In the lab, FeS2 (Pa-3) shows a bulk modulus of 147.4 GPa (pyrite), a shear modulus of 132.5 GPa (pyrite, isotropic polycrystalline average) and a Young's modulus of 286.8 GPa (pyrite, 298 K, average value). According to hybrid DFT (HSE06), pyrite FeS2 has a K_HSE06 of 132 GPa, a HSE06 shear modulus G of 139 GPa and an E (HSE06) of 309 GPa.

At the DFT (r2SCAN) level, LiTi9Ta4NS25 (P3) shows a magnetization M of 0.00 μB/atom.

According to DFT-PBEsol, TaIr5Zn2 (I4/mmm) has an enthalpy of formation of -0.42 eV/atom.

At the DFT (r2SCAN) level, Heusler YCu2In (Fm-3m) (face: (1 0 0)) shows a Wulff-shape surface energy Σγ_hkl A_hkl/ΣA_hkl of 1.34 J m-2, a fractional area of the dominant set of symmetry-equivalent faces on the Wulff polyhedron of 35 %, a flatness of the Wulff polyhedron of 1, a crystal elongation from the Wulff construction of 1, a sphericity Ψ of the equilibrium particle shape of 0.98 and a formation energy at a particle size of 5 nm of -0.177 eV/atom.

At the r2SCAN+rVV10 level, KLi3TiO4 (I4_1/a) shows an incompressibility of 67 GPa.

According to DFT (r2SCAN), Be3B7N7Te3 (P-1) has a magnetization M of 0.00 μB/atom.

At the hybrid DFT (HSE06) level, MgBeTe2 (Pna2_1) shows an enthalpy of formation of -0.73 eV/atom.

At the a learned potential, on slabs that it relaxed and DFT didn't level, RbSc15O4 (P-6m2) shows an area fraction of the dominant facet family in the Wulff shape (MLIP-relaxed slabs, no DFT relaxation) of 79 %, an equilibrium crystal shape (ECS) elongation from MLFF-relaxed slabs without DFT relaxation of 1 and a sphericity of the equilibrium crystal shape from slabs relaxed with a machine-learning potential rather than DFT of 0.53.

At the DFT (r2SCAN) level, La3GdO4Cl4 (Pmm2) shows a D_calc of 5.65 g/cc, an E_compound − E_competing phases of 7 meV atom⁻¹ and an atomisation energy per atom of 6.17 eV/atom.

According to DFT (r2SCAN), luzonite Cu3AsS4(111) surface has a specific surface energy of 0.38 J m-2.

At the r2SCAN+rVV10 level, PtBi2(107) surface (I4/mmm) shows a vacuum work function of 3.96 eV.

According to the study of a defect (r2SCAN+rVV10, against HSE06's band edges, with one trapped carrier's self-interaction removed), lithium replacing magnesium in Mg3ZnSe4 (Pmn2_1) has a defect formation energy (DFE) with E_F at the center of the band gap, under defect-favoring growth conditions of 0.13 eV.

At the DFT (r2SCAN) level, Y2Ti(AsF6)4F6 (P-1) shows an average volume per atom of 14.0 Å³/atom.

According to DFT (r2SCAN), La4Ru15SbAs45Te3 (R3) has an average volume per atom of 19.1 Å³/atom.

According to DFT (r2SCAN), MnFe6Co4Al (Pmm2) has an average volume per atom of 11.8 Å³/atom.

According to DFT (r2SCAN), spinel MgGa2O4(100) surface has a specific surface energy of 1.29 J m-2.

According to DFT (r2SCAN), CsY2Au6 (P6/mmm) has a magnetization M of 0.00 μB/atom.

Experiment gives Li2ZnSnS4 (phase not stated) a band gap of 2.87 eV. According to G0W0 from r2SCAN, Li2ZnSnS4 (I-4) has a one-shot GW band gap of 3.95 eV.

At the r2SCAN+rVV10 level, Rb5Hf24Cl29 (C2/m) shows an enthalpy of formation of -1.62 eV/atom.

According to r2SCAN+rVV10, averaged at 300 K, TlIn2(BO3)3 (P-3c1) has an average hole effective mass of 2.16 mₑ.

At the r2SCAN+rVV10 level, WO2F2 (Cmcm) shows a magnetization M of 0.00 μB/atom.

At the r2SCAN+rVV10 level, RbYThTiO6 (P4/nmm) shows a G of 55 GPa and a Young's modulus of 142 GPa.

At the DFT (r2SCAN) level, Sc4Ru3Ga(110) surface (Im-3m) shows a specific surface energy of 1.83 J m-2.

At the DFT-PBEsol level, Li24CuZn7P4 (P3m1) shows an enthalpy of formation of -0.38 eV/atom.